DFT results

## (21-1) La₁₅GdO₂₄ surface [C2], terminated by O over 2 O, from the bulk band edges
r²SCAN results
E_vac − E_CBM: 1.35 eV

## (101) T-La₂CuO₄ surface [I4/mmm], terminated by O over La, from the bulk band edges
r²SCAN results
E_vac − E_CBM: 2.52 eV

## (010) SrCaMgSbP surface [Cmc2₁], terminated by Sr over P, from the bulk band edges
HSE06 results
E_vac − E_CBM: 1.19 eV

## PF5 [I4/m], (110) surface, ending in F over F and PF, from the bulk band edges
HSE06 results
E_vac − E_CBM: 2.83 eV

## (110) HgCdS₂ surface [Pna2₁], terminated by CdS over CdS, from the bulk band edges
HSE06 results
E_vac − E_CBM: 4.94 eV

## (101) Sr₈Bi₄OF₂ surface [I4/mmm], terminated by Sr over Bi, Sr and F, from the bulk band edges
r2SCAN+rVV10 results
E_vac − E_CBM: 1.63 eV

## Fe2B2O5 [P-1], (01-1) surface, ending in O over Fe, from the bulk band edges
HSE06 results
E_vac − E_CBM: 1.87 eV

## (100) Ca₃In₂P₄ surface [Pnnm], terminated by half a layer of Ca over In, from the bulk band edges
r²SCAN results
E_vac − E_CBM: 2.46 eV

## (110) HfTiO₄ surface [I4₁md], terminated by 2 O over HfTi, from the bulk band edges
r²SCAN results
E_vac − E_CBM: 4.86 eV

## Zn3Mn3O8 [C2/m], (11-1) surface, ending in half a plane of Zn over 2 O, from the bulk band edges
HSE06 results
E_vac − E_CBM: 4.21 eV

## Cu2Al2TeSe3 [C2], (20-1) surface, ending in Cu over Se, from the bulk band edges
HSE06 results
E_vac − E_CBM: 3.62 eV

## (112) AgCuHgSiS₄ surface [I-4], terminated by half a layer of S over 2 S, from the bulk band edges
HSE06 results
E_vac − E_CBM: 4.72 eV